reaction Ru(acac)3(g) + 3 chd(g) → Ru(s) + 9/2 cyclo[CH2CH2CH2CH2CHCH](g) + 6 CO(g), acac: acetylacetonate, chd: 1,3-cyclohexadiene by RPBE//rev-vdW-DF2 (remark: this method missed its lab check, putting depositions too far uphill) => electronic reaction energy 1.66 eV, reaction free energy with each gas at 1 bar (200 °C) -3.25 eV, reaction free energy with each gas at 1 bar (300 °C) -4.19 eV, reaction free energy with each gas at 1 bar (400 °C) -5.12 eV
reaction 9 Cu(dmap)2(g) + 22 [Al(CH3)2Cl]2(g) → Cu9Al4(s) + 18 Al(dmap)(CH3)2(g) + 22 Al(CH3)Cl2(g) + 30 CH3(g), dmap: 1-dimethylamino-2-propoxide by rev-vdW-DF2 (remark: this method missed its lab check, putting depositions too far uphill) => electronic reaction energy 40.26 eV, reaction free energy with each gas at 1 bar (200 °C) 8.34 eV, reaction free energy with each gas at 1 bar (300 °C) 2.49 eV, reaction free energy with each gas at 1 bar (400 °C) -3.31 eV
the reaction 3 Mo(C6H6)2(g) + 6 SiH2Cl2(g) → Mo3Si(s) + 6 C6H6(g) + SiCl4(g) + 4 SiCl2(g) + 6 H2(g) by rev-vdW-DF2 (remark: this method missed its lab check, putting depositions too far uphill) => electronic reaction energy -0.34 eV, reaction free energy with each gas at 1 bar (200 °C) -5.97 eV, reaction free energy with each gas at 1 bar (300 °C) -7.06 eV, reaction free energy with each gas at 1 bar (400 °C) -8.15 eV
reaction Ir(EtCp)(chd)(g) + 3/2 HCHO(g) → Ir(s) + C6H6(g) + 7/2 C2H4(g) + 3/2 CO(g), chd: 1,3-cyclohexadiene by RPBE//rev-vdW-DF2 (remark: this method missed its lab check, putting depositions too far uphill) => electronic reaction energy 0.14 eV, reaction free energy with each gas at 1 bar (200 °C) -2.86 eV, reaction free energy with each gas at 1 bar (300 °C) -3.43 eV, reaction free energy with each gas at 1 bar (400 °C) -4.00 eV